- surface reaction HCOOH* → HCO* + OH* on Ru(10-15) precovered with 1.8 (Cp)/nm², supercell area of 1.69 nm²: harmonic transition-state theory on rev-vdW-DF2 (remark: this method missed its lab check on clean surfaces' barriers) base-10 logarithm of the forward reaction rate constant in s⁻¹ at 200 °C 9.2, base-10 logarithm of the forward reaction rate constant in s⁻¹ at 300 °C 9.9, base-10 logarithm of the forward reaction rate constant in s⁻¹ at 400 °C 10.4, log10 of the reverse reaction rate per site in s⁻¹ at unit coverages and 300 °C -1.2
- (CH3)2NNH2* → CH3N(CH2)NH2* + H* on Ir(111) with 2.5 Me-amd per nm², 1.61 nm² cell, Me-amd: N,N'-dimethylacetamidinate: harmonic transition-state theory on rev-vdW-DF2 (remark: this method missed its lab check on clean surfaces' barriers; may be too fast, as any rise to the separated fragments isn't counted) base-10 logarithm of the forward reaction rate constant in s⁻¹ at 200 °C 5.7, base-10 logarithm of the forward reaction rate constant in s⁻¹ at 300 °C 6.9, base-10 logarithm of the forward reaction rate constant in s⁻¹ at 400 °C 7.8
- SiClCH3* dissociation to CH3* and SiCl* on the mixed Ni/Si termination of NiSi(010) (b < a < c setting): harmonic transition-state theory on RPBE//rev-vdW-DF2 base-10 logarithm of the forward reaction rate constant in s⁻¹ at 200 °C 4.3, base-10 logarithm of the forward reaction rate constant in s⁻¹ at 300 °C 5.7, base-10 logarithm of the forward reaction rate constant in s⁻¹ at 400 °C 6.7, log10 of the reverse reaction rate per site in s⁻¹ at unit coverages and 300 °C 2.9
- PH2* → PH* + H* on Al/Cu-terminated η2-CuAl(001) (axes b < c < a): harmonic transition-state theory on RPBE//rev-vdW-DF2 base-10 logarithm of the forward reaction rate constant in s⁻¹ at 200 °C 3.4, base-10 logarithm of the forward reaction rate constant in s⁻¹ at 300 °C 5.1, base-10 logarithm of the forward reaction rate constant in s⁻¹ at 400 °C 6.3, log10 of the reverse reaction rate per site in s⁻¹ at unit coverages and 300 °C 4.5
- reaction hfac* → CHC(CF3)O* + CF3CO* on Rh(100), hfac: hexafluoroacetylacetonate: harmonic transition-state theory on RPBE//rev-vdW-DF2 base-10 logarithm of the forward reaction rate constant in s⁻¹ at 200 °C 6.8, base-10 logarithm of the forward reaction rate constant in s⁻¹ at 300 °C 8.0, base-10 logarithm of the forward reaction rate constant in s⁻¹ at 400 °C 8.7, log10 of the reverse reaction rate per site in s⁻¹ at unit coverages and 300 °C 2.7
- the reaction N2O* → N2* + O* on Mo(110) precovered with 2.3 (Cp) per nm², 1.75 nm² cell: harmonic transition-state theory on RPBE//rev-vdW-DF2 (remark: an adsorbed state may be short-lived; it may split as it lands) base-10 logarithm of the forward reaction rate constant in s⁻¹ at 200 °C 12.9, base-10 logarithm of the forward reaction rate constant in s⁻¹ at 300 °C 12.9, base-10 logarithm of the forward reaction rate constant in s⁻¹ at 400 °C 13.0
- the reaction Al(C2H5)3Cl* + NiCl* → Al(C2H5)2Cl* + Ni(C2H5)Cl* on Al-terminated NiAl(100): harmonic transition-state theory on RPBE//rev-vdW-DF2 (remark: the saddle is only one stage's, and another may be higher; DFT didn't follow the whole path) log10 of the forward reaction rate per site in s⁻¹ at unit coverages and 200 °C 4.4, log10 of the forward reaction rate per site in s⁻¹ at unit coverages and 300 °C 5.8, log10 of the forward reaction rate per site in s⁻¹ at unit coverages and 400 °C 6.8, log10 of the reverse reaction rate per site in s⁻¹ at unit coverages and 300 °C 1.5
- CH3* → CH2* + H* on Co/Si-terminated CoSi2(110): harmonic transition-state theory on r2SCAN+rVV10//rev-vdW-DF2 (remark: the same calculation in rev-vdW-DF2 missed its lab check on barriers) base-10 logarithm of the forward reaction rate constant in s⁻¹ at 200 °C 7.8, base-10 logarithm of the forward reaction rate constant in s⁻¹ at 300 °C 8.6, base-10 logarithm of the forward reaction rate constant in s⁻¹ at 400 °C 9.2, log10 of the reverse reaction rate per site in s⁻¹ at unit coverages and 300 °C 6.7
- SiH2I* → SiHI* + H* on Si/Ti-terminated Ti5Si3(0001): harmonic transition-state theory on optB88-vdW//rev-vdW-DF2 (remark: the same calculation in rev-vdW-DF2 missed its lab check on barriers; the program warned about an electronic state) base-10 logarithm of the forward reaction rate constant in s⁻¹ at 200 °C 9.5, base-10 logarithm of the forward reaction rate constant in s⁻¹ at 300 °C 10.2, base-10 logarithm of the forward reaction rate constant in s⁻¹ at 400 °C 10.6, log10 of the reverse reaction rate per site in s⁻¹ at unit coverages and 300 °C 2.7
- reaction Hf(cyclo[CCHCHCHCH])(N(CH3)2)3* → Hf(N(CH3)2)3* + cyclo[CCHCHCHCH]* on Hf/N-terminated HfN(100): harmonic transition-state theory on r2SCAN+rVV10//rev-vdW-DF2 (remark: the same calculation in rev-vdW-DF2 missed its lab check on barriers; an adsorbate's ring lies on the surface, and has nearly left its metal; no saddle was found on the path) base-10 logarithm of the forward reaction rate constant in s⁻¹ at 200 °C 8.1, base-10 logarithm of the forward reaction rate constant in s⁻¹ at 300 °C 9.1, base-10 logarithm of the forward reaction rate constant in s⁻¹ at 400 °C 9.8
- dissociation of Ru(CH3C(CH)C(CH2)CH3)(CO)3* into Ru(CO)3* and CH3C(CH)C(CH2)CH3* on Al/Ru-terminated RuAl(110): harmonic transition-state theory on optB88-vdW//rev-vdW-DF2 (remark: the same calculation in rev-vdW-DF2 missed its lab check on barriers; the barrier may be far too high, as the path may not begin at the reactant's lowest pose) base-10 logarithm of the forward reaction rate constant in s⁻¹ at 200 °C 5.3, base-10 logarithm of the forward reaction rate constant in s⁻¹ at 300 °C 6.9, base-10 logarithm of the forward reaction rate constant in s⁻¹ at 400 °C 8.0, log10 of the reverse reaction rate per site in s⁻¹ at unit coverages and 300 °C 5.6
- reaction TiI4* + SiI3* → TiI3* + SiI4* on Si-terminated C49-TiSi2(021) (axes a < c < b): harmonic transition-state theory on optB88-vdW//rev-vdW-DF2 (remark: the same calculation in rev-vdW-DF2 missed its lab check on barriers; the surface itself rearranges; an adsorbate has partly split; close to its periodic image, so may depend on the cell's size; further bonds break past the saddle) log10 of the forward reaction rate per site in s⁻¹ at unit coverages and 200 °C 1.0
- the reaction AlHI2* → AlHI* + I* on Al-terminated Ni2Al3(10-11): harmonic transition-state theory on r2SCAN+rVV10//rev-vdW-DF2 (remark: the same calculation in rev-vdW-DF2 missed its lab check on barriers) base-10 logarithm of the forward reaction rate constant in s⁻¹ at 200 °C 10.0, base-10 logarithm of the forward reaction rate constant in s⁻¹ at 300 °C 10.4, base-10 logarithm of the forward reaction rate constant in s⁻¹ at 400 °C 10.7, log10 of the reverse reaction rate per site in s⁻¹ at unit coverages and 300 °C 8.4, log10 of the reactive sticking coefficient at 300 °C 0.0
- reaction Mo(C6H6)2* → Mo(cyclo[CCHCHCHCHCH])(C6H6)* + H* on Si-terminated tetragonal MoSi2(112) precovered with 3.6 N(CH3)2 per nm², supercell area of 1.65 nm²: harmonic transition-state theory on r2SCAN+rVV10//rev-vdW-DF2 (remark: the same calculation in rev-vdW-DF2 missed its lab check on clean surfaces' barriers; the surface itself rearranges; may be too fast, as any rise to the separated fragments isn't counted) base-10 logarithm of the forward reaction rate constant in s⁻¹ at 200 °C -0.3, base-10 logarithm of the forward reaction rate constant in s⁻¹ at 300 °C 1.8, base-10 logarithm of the forward reaction rate constant in s⁻¹ at 400 °C 3.3, log10 of the reactive sticking coefficient at 300 °C, neglecting site blocking by the layer -7.9
- reaction CoCp(CO)2* → Co(cyclo[CCHCHCHCH])(CO)2* + H* on Co/Si-terminated CoSi(100) precovered with 15.4 H per nm², supercell area of 1.56 nm²: harmonic transition-state theory on rev-vdW-DF2 (remark: this method missed its lab check on clean surfaces' barriers; the barrier may be too high, as the path starts above the reactants' lowest state; may be too fast, as any rise to the separated fragments isn't counted) base-10 logarithm of the forward reaction rate constant in s⁻¹ at 200 °C 7.2, base-10 logarithm of the forward reaction rate constant in s⁻¹ at 300 °C 8.2, base-10 logarithm of the forward reaction rate constant in s⁻¹ at 400 °C 8.8, log10 of the reactive sticking coefficient at 300 °C, neglecting site blocking by the layer 0.0